WO₃ [P2₁/c], boron dopant on a tungsten site (B_W) by G₀W₀@r2SCAN + r2SCAN relaxation energies (remark: the host's gap is unsure; the carriers probably lie mostly on the host's atoms; a doubtful quasiparticle; not converged with the cell's size; not checked against measurements) → transition level above valence band (+3/+2) 0.17 eV
gamma-InSe [R3m], arsenic interstitial (Asᵢ) by G₀W₀@r2SCAN + r2SCAN+rVV10 relaxation energies (remark: a lower state may be missing; not converged with the cell's size; not checked against measurements) → transition level above valence band (+1/0) 0.50 eV, transition level above valence band (0/-1) 1.02 eV
3R-MoS2 [R3m], Al on Mo's site by DD-RSH-CAM (remark: a charge may not be stable; this method missed its lab check) → transition level above valence band (-2/-3) 1.20 eV, transition level below conduction band (-2/-3) 0.19 eV
4H-SiC [P63mc], Mg on Si's site, on the quasi-cubic site of Si, net spin 2 μB at charge 0 and 1 μB at charge -1 by DD-r2SCAN → transition level above valence band (0/-1) 0.83 eV, transition level below conduction band (0/-1) 2.67 eV
InAl7N8 [Cm], Ca on Al's site, an ordered alloy, on the 2a site with 4 N neighbours at a mean 1.91 Å by DFT-HSE06 (remark: the host's gap may be too narrow; not checked against measurements) → transition level above valence band (0/-1) 0.85 eV, transition level below conduction band (0/-1) 3.70 eV
baddeleyite-type HfO₂, iridium interstitial (Irᵢ), total magnetic moment 1 μB for q = +2 and 0 μB for q = +1 by DD-r2SCAN → transition level above valence band (+2/+1) 2.85 eV, transition level below conduction band (+2/+1) 3.73 eV
monoclinic ZrO₂ [P2₁/c], cobalt dopant on a zirconium site (Co_Zr), ground-state structure at each charge state q by DFT-HSE06 (remark: not checked against measurements) → transition level above valence band (-1/-2) 2.10 eV, pressure coefficient of the transition level's height above the valence band (-1/-2) 23 meV/GPa, pressure coefficient of the transition level's depth below the conduction band (-1/-2) -26 meV/GPa
substitutional defect Al_Mo in an unsupported 2H-MoSe₂ sheet one monolayer thick by r2SCAN+rVV10 with spin–orbit coupling (remark: such values missed their lab check) → transition level above valence band (+1/0) -0.22 eV, transition level below conduction band (+1/0) 1.69 eV, transition level relative to the vacuum level (+1/0) -5.70 eV, transition level above valence band (0/-1) 0.84 eV, transition level below conduction band (0/-1) 0.62 eV, transition level relative to the vacuum level (0/-1) -4.64 eV
an extra Mo atom in amorphous GeSe2, mean over cells' lowest sites by DD-PBE0 on r2SCAN geometries (remark: not checked against measurements; a learned potential made the glass; the guest binds to a flaw of the glass in some cells) → transition level above valence band (+2/+1) 0.22 eV, transition level above valence band (+1/0) 0.76 eV
β-Ga₂O₃, magnesium dopant on a gallium site (Mg_Ga), 4i site, CN = 6 (O), mean d = 2.00 Å by DD-RSH-CAM (remark: a lower state may be missing; the host's gap may be too wide; this method missed its lab check) → transition level above valence band (0/-1) 2.15 eV, transition level below conduction band (0/-1) 3.60 eV; vs experiment: Ga2O3 (β, C2/m): defect level above the valence band 1.05 eV (for Mg, acceptor, peak specific to Mg doping, approximate, PICTS)
α-quartz SiO₂ [P3₂21], mercury dopant on a silicon site (Hg_Si), net spin moment: 1 μB for charge -1, 0 μB for charge -2, metastable defect configuration for charge -1 by HISS (remark: this method missed its lab check) → transition level above valence band (-1/-2) 4.18 eV, transition level below conduction band (-1/-2) 4.79 eV
ordered inverse spinel Zn₂SnO₄ [P4₁22], strontium dopant on a tin site (Sr_Sn) by DD-RSH-CAM (remark: the host's gap may be too wide) → transition level above valence band (0/-1) 2.22 eV, transition level below conduction band (0/-1) 2.56 eV, transition level above valence band (-1/-2) 2.72 eV, transition level below conduction band (-1/-2) 2.06 eV
Ti on Zr's site in free-standing monolayer 1T-ZrSe2 by dielectric-dependent range-separated hybrid r2SCAN (remark: the defect holds the carrier little better than the perfect sheet does; such values missed their lab check) → transition level above valence band (+2/0) -0.10 eV, transition level below conduction band (+2/0) 1.93 eV, transition level relative to the vacuum level (+2/0) -6.60 eV
MgAl2O4 spinel [Fd-3m], B on O's site by r2SCAN with HSE06 band edges (remark: an unsure finite-size correction; the host's gap may be too narrow) → transition level above valence band (+5/+3) 2.39 eV, transition level below conduction band (+5/+3) 4.79 eV, transition level above valence band (+3/+2) 3.76 eV, transition level below conduction band (+3/+2) 3.43 eV
O_Te + V_Te (same atomic plane) in a free-standing 2H-MoTe₂ ML by DFT-HSE06 (remark: such values missed their lab check) → transition level above valence band (+1/0) -0.09 eV, transition level below conduction band (+1/0) 1.66 eV, transition level relative to the vacuum level (+1/0) -5.30 eV, transition level above valence band (0/-1) 0.93 eV, transition level below conduction band (0/-1) 0.64 eV, transition level relative to the vacuum level (0/-1) -4.29 eV
ScAl7N8 [Cm], Zr on Al's site, an ordered alloy, on the 2a site with 4 N neighbours at a mean 1.91 Å by DD-RSH-CAM (remark: less sure for a partly filled d or f shell; this method missed its lab check) → transition level above valence band (+1/0) 4.85 eV, transition level below conduction band (+1/0) 1.16 eV, transition level above valence band (0/-1) 5.29 eV, transition level below conduction band (0/-1) 0.72 eV
diamond cubic Si, hafnium interstitial (Hfᵢ), ground-state structure at each charge state q by DFT-HSE06 (remark: the spin is unsure) → transition level above valence band (+1/0) 0.87 eV, pressure coefficient of the transition level's height above the valence band (+1/0) -17 meV/GPa, pressure coefficient of the transition level's depth below the conduction band (+1/0) -1 meV/GPa; vs experiment: Si (Fd-3m): defect level below the conduction band 0.4 eV (single crystal, for Hf, donor, interstitial, DLTS)
alpha-Al₂O₃, cobalt interstitial (Coᵢ), total magnetic moment 0 μB for q = -1 and 1 μB for q = -2 by HISS (remark: this method missed its lab check) → transition level above valence band (-1/-2) 8.51 eV, transition level below conduction band (-1/-2) 0.94 eV
B_Sn point defect in suspended monolayer 1T-SnS₂ by rev-vdW-DF2 (remark: the same atoms are lower as another defect; such values missed their lab check) → transition level above valence band (+2/+1) -0.35 eV, transition level below conduction band (+2/+1) 1.83 eV, transition level relative to the vacuum level (+2/+1) -7.29 eV
extra In atom in organosilicate low-k glass (SiCOH) with one methyl group bonded to each Si, most stable site in each amorphous cell, cell-averaged by r2SCAN+rVV10 on r2SCAN geometries (remark: not checked against measurements; the glass is a bond-switching model; inside a band) → transition level above valence band (+2/+1) -0.61 eV
trigonal YOF, tantalum interstitial (Taᵢ) by DFT-HSE06 (remark: a lower state may be missing; spin-orbit coupling matters here, and is left out; less sure for a partly filled d or f shell; the host's gap may be too narrow; this method missed its lab check) → transition level above valence band (+3/+2) 3.68 eV, transition level below conduction band (+3/+2) 2.95 eV, transition level above valence band (+2/+1) 4.05 eV, transition level below conduction band (+2/+1) 2.58 eV
ordered Hf₀.₅Zr₀.₅O₂ [P2₁], sodium dopant on a hafnium site (Na_Hf), alloy with an ordered atomic arrangement by r2SCAN with HSE06 band edges (remark: the host's gap may be too narrow; the carriers probably lie mostly on the host's atoms) → transition level above valence band (0/-1) 1.00 eV, transition level below conduction band (0/-1) 4.71 eV, transition level above valence band (-1/-3) 1.39 eV, transition level below conduction band (-1/-3) 4.31 eV
Se on Sn's site in free-standing monolayer 1T-SnSe2 by r2SCAN+rVV10 (remark: the carrier is lower when delocalised; one charge is never the lowest in HSE06 (negative U); an unsure charge correction; such values missed their lab check) → transition level above valence band (+2/+1) 0.05 eV, transition level below conduction band (+2/+1) 1.06 eV, transition level relative to the vacuum level (+2/+1) -6.29 eV
wurtzite GaN [P63mc], Be on Ga's site, in its lowest form at each charge by DFT-r2SCAN (remark: one charge would lose its carrier to a band; not checked against measurements) → transition level above valence band (0/-1) -0.06 eV, pressure coefficient of the transition level's height above the valence band (0/-1) -18 meV/GPa, pressure coefficient of the transition level's depth below the conduction band (0/-1) 54 meV/GPa; vs experiment: GaN (P63mc): defect level above the valence band 127 meV, or 0.127 eV (for Be, acceptor, Be-implanted and annealed, variable temperature Hall)
zinc-blende GaSb [F4̄3m], chromium dopant on a gallium site (Cr_Ga) by DFT-HSE06 (remark: an unsure finite-size correction; spin-orbit coupling matters here, and is left out; less sure for a partly filled d or f shell; a charge may not be stable; this method missed its lab check) → transition level above valence band (-1/-2) 0.84 eV, transition level below conduction band (-1/-2) 0.04 eV
cubic InP [F4̄3m], oxygen-oxygen pair (O_P–O_P), ground-state structure at each charge state q by DFT-HSE06 → transition level above valence band (+2/0) 0.66 eV, pressure coefficient of the transition level's height above the valence band (+2/0) -48 meV/GPa, pressure coefficient of the transition level's depth below the conduction band (+2/0) 137 meV/GPa
added Mo atom in a-HfSiO₄, most stable site in each amorphous cell, cell-averaged by DFT-r2SCAN (remark: not checked against measurements; a learned potential made the glass) → transition level above valence band (+4/+3) 0.91 eV, transition level above valence band (+3/+2) 2.12 eV, transition level above valence band (+2/+1) 3.06 eV
O₂-for-S substitution in a free-standing octahedral (1T) HfS₂ monolayer by DFT-HSE06 (remark: depends on the cell's size; one charge is never the lowest in HSE06 (negative U); such values missed their lab check) → transition level above valence band (0/-1) 2.45 eV, transition level below conduction band (0/-1) -0.26 eV, transition level relative to the vacuum level (0/-1) -4.61 eV
zinc-blende GaP [F4̄3m], vanadium dopant on a gallium site by DFT-HSE06 (remark: less sure for a partly filled d or f shell; this method missed its lab check) → transition level above valence band (0/-1) 1.61 eV, transition level below conduction band (0/-1) 0.65 eV
β-Si₃N₄ [P6₃/m], germanium dopant on a nitrogen site (Ge_N), ground-state structure at each charge state q by DD-r2SCAN (remark: its two charges lie on unlike sites or axes; not checked against measurements) → transition level above valence band (+3/+1) 1.01 eV, pressure coefficient of the transition level's height above the valence band (+3/+1) 39 meV/GPa, pressure coefficient of the transition level's depth below the conduction band (+3/+1) -25 meV/GPa
c-BN, molybdenum interstitial (Moᵢ) by DD-RSH-CAM (remark: a lower state may be missing; not converged with the cell's size; less sure for a partly filled d or f shell; a charge may not be stable; this method missed its lab check) → transition level above valence band (+2/+1) 2.09 eV, transition level below conduction band (+2/+1) 4.45 eV
amorphous indium gallium oxide (In:Ga = 3:1 in atomic ratio) with interstitial oxygen, averaged over sites by DFT-r2SCAN (remark: a learned potential made the glass; not checked against measurements, and a related check on crystals missed) → transition level above valence band (0/-2) 0.80 eV